Simulation summary

PBEsol run on Ni2GeSi (space group Pmm2), (110) surface, 4.6 Å film finished: computed bandgap = 0.0 eV
PBE run on hexagonal Ge3Si3N8 (space group P-6), C_N center (next to 3 Ge), 1 in 16 finished: net spin magnetisation per cell = 0.999 μ_B, maximum spin magnetic moment on a single atom = 0.374 μ_B
LDA run on tetragonal Ga2NP (space group P-4m2), S_N center, 1 in 8 finished: a-axis lattice constant = 3.551 Å, unit-cell edge length c = 4.935 Å, mean distance between the dopant and its 4 nearest neighbours = 2.421 Å, change in average atomic volume = 3.742 %
revPBE+D3(BJ) run on rhombohedral SrCu2Ga (space group R-3m) finished: electronic density of states near the Fermi level (within about 0.2 eV) = 0.465 states/eV per atom, average Fermi velocity = 6.437 10⁵ m/s
PBEsol run on monoclinic W3Mo2Si10 (space group C2/m) finished: cell volume per atom = 13 Å³/atom
PBEsol run on tetragonal BaBiO2Br (space group I4mm), (100) surface plane, 6.1 Å film finished: mean nearest-neighbour distance = 2.423 Å, slab thickness between the outermost nuclei = 4.837 Å, minimum nearest-neighbour distance = 2.103 Å
PBEsol run on orthorhombic manganese arsenide (space group Pnma), (100) surface plane, 10.8 Å film finished: net magnetic moment μ = 1.2 μB per atom
r2SCAN run on trigonal SnSi3C2Ge2 (space group P3m1), Ga_Sn center, 1 in 4 finished: electronic density of states near the Fermi level (within about 0.4 eV) = 0.094 states/eV per atom